magnesium metasilicate in Pbcn, #60 | r2SCAN, of the electrons alone, at long wavelengths | birefringence: 0.004 | refractive index: 1.638; vs measured: size of the birefringence 0.01 (protoenstatite, at 589 nm); MgSiO3 (clinoenstatite, P21/c): refractive index 1.66 (at 589 nm)
CoAs2 in P21/c, (001) surface, no spin | r2SCAN | surface energy: 1.16 J/m2